Simulation summary

Mn3CuAs2 [P4mm], uniaxial strain ε = +3.6% along [110] / DFT (PBEsol) / average transverse strain -0.915 %
tetragonal Ruddlesden-Popper Sr3Hf2O7 [I4/mmm], +2.4% uniaxial strain along [110] / DFT (PBE) / average transverse strain -0.633 %
InGaZnO4 [R3m], +1.6% uniaxial strain along [11-20] / DFT (PBE) / average transverse strain -0.549 %
zinc silicon nitride [P3m1], uniaxial strain ε = -1% along [0001] / DFT (PBEsol) / average transverse strain 0.214 %
Zr2Ti3N5 [R-3m], uniaxial strain ε = -2% along [1-100] / DFT (PBE) / average transverse strain 0.521 %
MgZnO2 [R-3m], -1% uniaxial strain along [0001] / DFT (PBEsol) / average transverse strain 0.245 %
HfTi2V2N5 [R-3m], uniaxial strain ε = +0.8% along [0001] / DFT (r2SCAN) / average transverse strain -0.242 %
Hf4ZnSi [I422], uniaxial strain ε = -2% along [110] / DFT (PBE) / average transverse strain 0.635 %
SrCaAl2O6 [P4/mmm], uniaxial strain ε = -0.75% along [001] / DFT (PBE) / average transverse strain 0.195 %
Sn4As3 [R-3m], +3.6% uniaxial strain along [1-100] / DFT (PBEsol) / average transverse strain -1.152 %
wurtzite cadmium(II) selenide [P63mc], uniaxial strain ε = +3% along [11-20] / DFT-LDA / average transverse strain -1.134 %
ScGaO3 [P63/mmc], uniaxial strain ε = +2% along [0001] / DFT (PBEsol) / average transverse strain -0.590 %
NaPt3Al [P6/mmm], uniaxial strain ε = +2% along [0001] / DFT (PBE) / average transverse strain -0.511 %
InSbSeTe2 [R3m], uniaxial strain ε = -0.75% along [1-100] / PBE+D3(BJ) / average transverse strain 0.274 %
TiNbN2 [P4/mmm], uniaxial strain ε = +0.5% along [110] / DFT (PBE) / average transverse strain -0.075 %
CaCu5-type LaCo5, uniaxial strain ε = -1% along [1-100] / DFT (PBEsol) / average transverse strain 0.366 %
HfMn6Sn6 [P6/mmm], uniaxial strain ε = +0.75% along [0001] / DFT (PBEsol) / average transverse strain -0.126 %
TaNbVN3 [P3m1], uniaxial strain ε = -1.5% along [0001] / DFT-LDA / average transverse strain 0.288 %
stage-2 LiC12, uniaxial strain ε = +1.2% along [1-100] / PBE+D3(BJ) / average transverse strain -0.002 %
Hg4Zn4S3Te5 [P3m1], uniaxial strain ε = +3.6% along [1-100] / DFT (PBEsol) / average transverse strain -1.162 %
CoPd3Cu2Sn6 [P-3m1], -1% uniaxial strain along [0001] / DFT (PBEsol) / average transverse strain 0.349 %
Sn4GeS5Se5 [P3m1], uniaxial strain ε = -2% along [11-20] / PBE+D3(BJ) / average transverse strain 0.710 %
CuPt-ordered GaAlAs2, uniaxial strain ε = +1.2% along [0001] / DFT (PBEsol) / average transverse strain -0.241 %
Nb4AlC3 MAX phase, uniaxial strain ε = +0.75% along [1-100] / DFT (PBEsol) / average transverse strain -0.190 %